{"compound": "Ge2MoO6", "space_group": "C2/c", "method": "r2SCAN+U", "density of states effective mass for electrons [m_0]": 3.7, "electron effective density of states (Nc) at 300 K [cm⁻³]": 1.8e+20, "CB1–CB2 separation within the CBM spin channel [eV]": 0.09, "absolute energy difference between the majority- and minority-spin conduction band edges [eV]": 0.99, "m_h* [m_0]": 4.2, "hole density-of-states effective mass [m_0]": 5.4}
{"compound": "KAgBiCl5", "space_group": "C2/c", "method": "r2SCAN shifted to the HSE06 gap with spin–orbit coupling", "refractive index at 589 nm at 15° to the c axis": 2.00, "refractive index n at 32° from [100] (λ = 589 nm)": 2.07, "index of refraction for b-polarized light (589 nm)": 2.08}
{"compound": "CaSc2Te4", "space_group": "P2/m", "method": "r2SCAN+rVV10", "mean atoms-in-molecules (AIM) basin volume for Ca [Å³]": 14.5, "mean atoms-in-molecules (AIM) basin volume for Sc [Å³]": 11.8, "mean atoms-in-molecules (AIM) basin volume for Te [Å³]": 44.9}
{"compound": "TlRhNpSe3", "space_group": "Cmcm", "method": "r2SCAN+rVV10", "formation energy [eV/atom]": -0.93}
{"compound": "Y2Se2S", "space_group": "Cmcm", "method": "r2SCAN shifted to the HSE06 gap", "calculated energy difference ΔE (absorption onset minus band gap) [eV]": 1.19, "E_onset (direct absorption, α = 10/μm) [eV]": 2.97, "α_dir(589 nm) [per μm]": 0.43, "ideal solar cell efficiency for a 0.5 μm thick absorber with direct absorption only [%]": 9.2}
{"compound": "EuCdB5O10", "space_group": "P21/c", "method": "DFT-r2SCAN", "spontaneous magnetization [T]": 0.43}
{"compound": "Ca2CuAu3Sn4", "space_group": "P-4m2", "method": "DFT-r2SCAN", "small-sphere absorption in water over the 400–700 nm range [μm²/μm³]": 18, "small-sphere absorption in water over the 700–1350 nm range [μm²/μm³]": 7.3}
{"compound": "Sr2Bi2Ti2OF2", "space_group": "I4/mmm", "method": "DFT-r2SCAN", "principal EFG component V_zz at the Sr site [×10²¹ V/m²]": 1.12, "strontium electric field gradient (EFG) asymmetry parameter": 0.07, "absolute value of eQV_zz/h at the strontium nucleus [MHz]": 8.29, "highest Sr NQR frequency [MHz]": 1.38, "principal EFG component V_zz at the Bi site [×10²¹ V/m²]": -15.6, "bismuth electric field gradient (EFG) asymmetry parameter": 0.59}
{"compound": "Ba5OS4", "space_group": "I4", "method": "r2SCAN+rVV10", "density of states effective mass for electrons [m_0]": 0.85, "electron effective density of states (Nc) at 300 K [cm⁻³]": 2e+19, "spacing of the two lowest CBs [eV]": 0.38, "m_h* [m_0]": 1.2, "hole density-of-states effective mass [m_0]": 3.6, "VB effective density of states at 300 K [cm⁻³]": 1.7e+20}
{"compound": "TiPdCu4", "space_group": "F-43m", "method": "DFT-r2SCAN", "bulk elastic modulus [GPa]": 172}
{"compound": "Y3Si2", "space_group": "Immm", "method": "DFT-r2SCAN", "absorptive part of the interband relative permittivity at 3 eV": 12, "absorptive part of the interband relative permittivity at 5 eV": 7.5}
{"compound": "RbNpCl6", "space_group": "P-31c", "method": "r2SCAN+rVV10", "electron effective mass in the ab plane [m_0]": 4.2}
{"compound": "Sr3MgIr2O9", "space_group": "P-3m1", "method": "DFT-r2SCAN", "Bader partial charge averaged over Sr sites [e]": 1.64, "Bader partial charge averaged over Mg sites [e]": 1.77, "Bader partial charge averaged over Ir sites [e]": 2.05, "Bader partial charge averaged over O sites [e]": -1.20}
{"compound": "ordered Ba0.5Ca2.5Zn2", "space_group": "P4/mmm", "method": "DFT-r2SCAN", "Ba 5d partial density of states at the Fermi level per eV per Ba atom": 1.36, "Ca 3d partial density of states at the Fermi level per eV per Ca atom": 0.61, "Zn 3d partial density of states at the Fermi level per eV per Zn atom": 0.005}
{"compound": "K7Ta(SO4)6", "space_group": "R-3", "method": "DFT-r2SCAN", "principal EFG component V_zz at the Ta site [×10²¹ V/m²]": -4.44, "tantalum electric field gradient (EFG) asymmetry parameter": 0.00, "absolute value of eQV_zz/h at the tantalum nucleus [MHz]": 340, "highest Ta NQR frequency [MHz]": 72.9, "principal EFG component V_zz at the S site [×10²¹ V/m²]": 6.26, "sulfur electric field gradient (EFG) asymmetry parameter": 0.09}
{"compound": "V5W4Fe", "space_group": "P4/mmm", "method": "DFT-r2SCAN", "calculated energy band gap [eV]": 0.00}